Simulation summary

## NV⁻ in 3C-SiC with side Sn and back Sn
PBE (216 sites) results
ZFS parameter D: 1098 MHz
non-axial zero-field splitting parameter E: 57.4 MHz
¹³C hyperfine dipole–dipole term b at the C1 position: 17.2 MHz